First-principles data

Calculations on the removal of one surface atom as Cu(g) on Br-covered Cu(110) at a coverage of 16.7 Br atoms/nm², starting from the clean surface (A = 0.72 nm² per surface cell) with r²SCAN+rVV10 (remark: not checked against measurements; a rebuilt layer, which a real surface needn't reach; an upper bound) yield an E_removal (easiest site found, any ligands from the surface) of 5.02 eV. With rev-vdW-DF2//r²SCAN+rVV10, we obtain for the removal of one surface atom as CH4(g) on 4H-SiC(0001), with one H on each top Si atom, after adsorbing 4.1 H per nm² (A = 0.98 nm² per surface cell) (remark: not checked against measurements; a rebuilt layer, which a real surface needn't reach; an upper bound; on the hexagonally stacked one of this polytype's two terraces) an E_removal (easiest site found, any ligands from the surface) of 1.62 eV. Calculations on the removal of one surface atom as HfF4(g) on HF/a-HfO₂ (coverage 15.1 nm⁻², clean starting surface) (A = 1.20 nm² per surface cell) with RPBE//r²SCAN+rVV10 (remark: not checked against measurements; a rebuilt layer, which a real surface needn't reach; an upper bound; one patch of a glass that a learned potential made) yield an E_removal (easiest site found, any ligands from the surface) of 1.16 eV. With r²SCAN+rVV10, we obtain for the removal of one surface atom as SiF(g) on H-terminated Si(100)-(2×1), one H per dimer atom, after substituting F for 3.4 H per nm² (A = 1.18 nm² per surface cell) (remark: not checked against measurements; an upper bound) an E_removal (easiest site found, any ligands from the surface) of 6.25 eV. With RPBE//r²SCAN+rVV10, we obtain for the removal of one surface atom as LaCl3(g) on reconstructed hydroxylated hexagonal La₂O₃(0001) (OH-terminated) with 10.0 OH/nm² replaced by Cl (A = 1.20 nm² per surface cell) (remark: not checked against measurements; a rebuilt layer, which a real surface needn't reach; an upper bound) an E_removal (easiest site found, any ligands from the surface) of 2.70 eV. Calculations on the removal of one surface atom as ZnCl2(g) on hydroxylated wz-ZnO(0001) with a bridging OH density of 5.6 nm⁻², after HCl adsorption to 3.7 nm⁻² (A = 1.08 nm² per surface cell) with RPBE//r²SCAN+rVV10 (remark: not checked against measurements; a rebuilt layer, which a real surface needn't reach; an upper bound; the polar slab has an unscreened field) yield an E_removal (easiest site found, any ligands from the surface) of 2.24 eV. Calculations on the removal of one surface atom as SiH(g) on (2×1)-reconstructed Si₀.₅Ge₀.₅(100) surface with every dimer atom capped by a single H, after adsorbing 1.6 × 10¹⁴ O atoms/cm² (A = 1.23 nm² per surface cell) with RPBE//r²SCAN+rVV10 (remark: not checked against measurements; a rebuilt layer, which a real surface needn't reach; an upper bound; one random arrangement of the alloy) yield an E_removal (easiest site found, any ligands from the surface) of 4.71 eV. With r²SCAN+rVV10, we obtain for the removal of one surface atom as H2O(g) on α-Al₂O₃(0001) following HCl adsorption on the bare surface to θ = 10.2 nm⁻² (A = 1.37 nm² per surface cell) (remark: not checked against measurements; a rebuilt layer, which a real surface needn't reach; an upper bound) an E_removal (easiest site found, any ligands from the surface) of 1.98 eV. Calculations on the removal of one surface atom as WCl5(g) on initially bare W(110), after adsorbing 10.6 Cl per nm² (0.85 nm² cell) with RPBE//r²SCAN+rVV10 (remark: not checked against measurements; an upper bound) yield an E_removal (easiest site found, any ligands from the surface) of 4.19 eV. With RPBE//r²SCAN+rVV10, we obtain for the removal of one surface atom as Pd(g) on H-covered Pd(111) at a coverage of 1.3 H atoms/nm², starting from the clean surface (A = 0.79 nm² per surface cell) (remark: not checked against measurements; an upper bound; its electronic state is in doubt; r2SCAN+rVV10's magnetism here may be an artefact) an E_removal (easiest site found, any ligands from the surface) of 3.93 eV. With r²SCAN+rVV10, we obtain for the removal of one surface atom as SnCl4(g) on initially bare (110)-oriented rutile SnO₂ after a surface uptake of 7.0 × 10¹⁴ HCl/cm² (A = 1.29 nm² per surface cell) (remark: not checked against measurements; a rebuilt layer, which a real surface needn't reach; an upper bound; sensitive to the slab's thickness) an E_removal (easiest site found, any ligands from the surface) of 4.14 eV. Calculations on the removal of one surface atom as AlF3(g) on initially bare Al(100), after adsorbing 6.3 F per nm² (1.27 nm² cell) with r²SCAN+rVV10 (remark: not checked against measurements; a rebuilt layer, which a real surface needn't reach; an upper bound) yield an E_removal (easiest site found, any ligands from the surface) of 2.36 eV.